Computed values

non-crystalline SiO₂ with 4.1 surface OH groups per square nanometer, reaction O-H* + HfCl4 → O-HfCl3* + HCl at a full inhibitor layer of benzoic acid (bound by PhCOOH + OH* → C7H5O2* + H2O; 3.4 per nm²), less one molecule per cell,, 1.45 nm² supercell, gas pressure 10 Pa
functional: transition-state theory on r2SCAN+rVV10
remark: not checked against measurements; one patch of a glass that a learned potential made; the slab has a lower form; with estimated vibrations
E_a(from adsorbed state, 250 °C) in the Arrhenius rate law: 1.10 eV
log₁₀ of the Arrhenius prefactor for the surface reaction starting from the adsorbed state, in s⁻¹, at 250 °C: 13.1
base-10 logarithm of the unimolecular rate constant from the adsorbed state in s⁻¹ at 250 °C: 2.5
log10(k_−1/s⁻¹) for the reverse step at 250 °C: 12.2
log10 of the fraction of impinging molecules that react at 250 °C: -0.7

pristine W(110), reaction MoOCl4 → MoOCl3* + Cl* at a full inhibitor layer of butanethiol (bound by BuSH → C4H9S* + ½ H2; 6.1 per nm²), 1.48 nm² supercell, gas pressure 10 Pa
functional: transition-state theory on optB88-vdW//r2SCAN+rVV10
remark: not checked against measurements; each molecule is taken to wait as the bound ion; from a constrained structure, not a true saddle; the adsorbed precursor is ionized, so this holds only at about one per cell; the inhibitors move aside, over an unknown barrier; the top may be a constrained point on the way into the layer; with estimated vibrations
E_a(from adsorbed state, 400 °C) in the Arrhenius rate law: 2.80 eV
base-10 logarithm of the unimolecular rate constant from the adsorbed state in s⁻¹ at 400 °C: -8.8
log10(forward TOF / s⁻¹) at 400 °C, without the back reaction: -9.4

clean (100) surface of TiN, reaction [C6H5N]H* + NiCp2 → [C6H5N]Ni(C5H5)* + CpH (NiCp2 = bis(cyclopentadienyl)nickel) at a full inhibitor layer of aniline (bound by aniline → C6H6N* + ½ H2; 4.5 per nm²), less one molecule per cell,, 1.78 nm² supercell, gas pressure 10 Pa
functional: transition-state theory on rev-vdW-DF2//r2SCAN+rVV10
remark: not checked against measurements; a spectator ligand has slipped on or left its metal; with estimated vibrations
E_a(from adsorbed state, 250 °C) in the Arrhenius rate law: 3.00 eV
base-10 logarithm of the unimolecular rate constant from the adsorbed state in s⁻¹ at 250 °C: -16.0
log10(k_−1/s⁻¹) for the reverse step at 250 °C: 8.4
log10 of the fraction of impinging molecules that react at 250 °C: -27.9

HfO₂(1̄11) (monoclinic, chlorinated, terminal Cl 2.3/nm², bridging Cl 6.9/nm²), reaction Cl* + Hf(MeCp)2Me(OMe) → Me* + Hf(MeCp)2Cl(OMe) (Hf(MeCp)2Me(OMe) = methoxo(methyl)bis(methylcyclopentadienyl)hafnium), 1.31 nm² supercell, gas pressure 10 Pa
functional: transition-state theory on ωB97M-V//r2SCAN+rVV10
remark: r2SCAN+rVV10 missed its lab check on sticking probabilities; includes the strain of a crowded layer
E_a(from adsorbed state, 250 °C) in the Arrhenius rate law: 1.67 eV
base-10 logarithm of the unimolecular rate constant from the adsorbed state in s⁻¹ at 250 °C: -5.4
log10(k_−1/s⁻¹) for the reverse step at 250 °C: -4.1
log10 of the fraction of impinging molecules that react at 250 °C: -16.6